First-principles data

- CaNiIrP2 (I-4m2): r2SCAN small-sphere absorption in water over the 400–700 nm range 17 μm²/μm³, small-sphere absorption in water over the 700–1350 nm range 7.1 μm²/μm³